With r2SCAN+rVV10, we obtain for the reaction Al* + 3 F* + 2 HCl(g) → AlFCl2(g) + 2 HF(g) at the added Al atom (originally bonded to 5 F) on α-AlF3(01-12) with one added AlF3 unit (1.92 nm² cell) (remark: this method missed its lab check on which materials etch) a total reaction energy per atom removed of 3.95 eV.

With PBE0-D3(BJ), we obtain for the gas-phase reaction MoCp2H2 + H2 → MoCpH3 + CpH a magnitude of the imaginary frequency at the transition state of 1040 1/cm, a transition-state H-H bond length (bond being broken) of 1.254 angstrom, a transition-state Mo-C bond length (bond being broken) of 2.434 angstrom, a C···H separation in the TS structure for the nascent bond of 1.509 angstrom and a Mo···H separation in the TS structure for the nascent bond of 1.714 angstrom.

With r2SCAN+rVV10//rev-vdW-DF2, we obtain for the reaction CH3C(CH)O* + O* → CH3C(C)O* + OH* on Rh(111) (remark: the same calculation in rev-vdW-DF2 missed its lab check; the slab's lower magnetic state isn't used) a barrier height from the separately adsorbed reactants of 1.53 eV.

With LAK, we obtain for the F_O substitution in the TiN(111)/amorphous HfO$_{2}$/TiN(111) sandwich containing 5.2 extra O per nm² (1.9 Å from the outermost atomic plane of the electrode at interface 1, coordinated by 1 Hf and 3 Ti, 8.6×10¹³ cm⁻²) (remark: one site in one model; the defect moves or rebonds away from this site; includes a wider rearrangement of the stack; another form of the defect shifts it differently; only its sign was checked against measurements) a change in electron barrier height, ΔΦ$_{B}$,n (positive = higher EWF) of 0.51 eV.